Calculated properties

r²SCAN, from the optical spectrum run on W₃Nb₅ (P4/mmm) finished: ħω_p (Drude) = 7.21 eV
AMSET (on r²SCAN's bands) run on Li₂C₂ (Immm) finished: photodiode electron mobility μn = 68.9 cm²/Vs, μh (photodiode) = 5.3 cm²/Vs